Calculated properties

At the MS-PBEl level, ZrTaCa<sub>2</sub>O<sub>6</sub> in R3 shows a DOS near E<sub>F</sub> (about ±0.2 eV) of 0.289 states/eV per atom.